Simulation summary

At the hybrid DFT (HSE06) level, the (100) facet of Fr2VOF5 (space group No. 107) (12.7 Å thick) shows an avg. NN distance r_NN of 2.083 Å, a height difference between the highest and lowest nuclei in the film of 12.06 Å and a shortest interatomic distance of 1.589 Å.
At the vdW-DF3-opt1 level, a neutral Zn interstitial in Hg5ZnSeTe5 (space group P1) (36-atom cell, from the pure elements) (remark: doubtful: it includes the strain energy of another functional's geometry) shows a ΔE_f of 0.94 eV.
At the DFT-PBEsol level, SrRh2SiGe (space group No. 129) shows a lowest ω_opt(Γ) (< 0 if imaginary) of 77.45 cm^-1.
At the AM05 level, the (010) facet of ordered CdSe0.6Te0.4 (space group No. 160) (6.6 Å thick) shows a VBM depth below vacuum of 5.36 eV.
According to DFT-PBEsol, CdSiSb2 (space group I-42d) has an average volume per atom of 29.7 Å³ per atom.
At the HSE03 level, a (10-10)-cut slab of Fe3Sn (approximately 9 Å thick, with Ge on the outermost Sn sites) shows a mean density of states in a window of roughly ±0.2 eV centred on E_F of 0.357 states/eV per atom, a spin polarization around the Fermi energy of -40.19 % and a maximum local spin moment of 3.069 Bohr magnetons.
At the DFT-PBEsol level, the (11-20) facet of PtCoGe (space group No. 156) (4.0 Å thick) shows a specific surface energy of 1.52 J m-2.
At the DFT (LDA) level, Sc_Ca in CaCu3S3 (space group No. 148) (1 of 8 replaced) (remark: doubtful: it includes the strain energy of another functional's geometry) shows a substitutional energy of -0.52 eV.
According to PET-OMat-S (machine-learned potential), the (10-10) facet of RbAgF2 (space group No. 166) (7.1 Å thick) has a specific surface energy of 0.20 J m-2.
At the HSEsol level, Mn7RuN8 (space group P4/mmm) (far pair) (remark: not the ground state) shows a net spin magnetic moment per cell of 54 Bohr magnetons and a maximum local spin moment of 3.771 Bohr magnetons.
At the TM level, the (010) facet of ScInAlN3 (space group No. 15) (14.0 Å thick) shows a workfunction of 4.74 eV.
At the DFT-PBEsol level, the (001) surface of Ti2GeO6 (space group P42/mnm) (17.6 Å film) shows a CBM depth below vacuum of 4.62 eV.
At the MACE-MPA-0 (machine-learned potential) level, the (100) surface of CaZn2GaAl (space group Imm2) (12.2 Å film) shows a specific surface energy of 0.91 J m-2.
At the DFT-PBEsol level, Ru substituting for Fe in spinel MnFe2O4 (space group Fd-3m) (1 in 8) (remark: doubtful: the cell isn't fully relaxed) shows a substitutional energy of 1.66 eV.
At the DFT (r2SCAN) level, Mg_In in CuIn2Bi2 (space group No. 15) (1 of 12 replaced) shows a substitutional energy of -0.34 eV.
According to r²SCAN+SOC, the (110) facet of Mg2Hf2Ti (space group No. 139) (4.2 Å thick) has a mean density of states in a window of roughly ±0.2 eV centred on E_F of 1.125 states/eV per atom.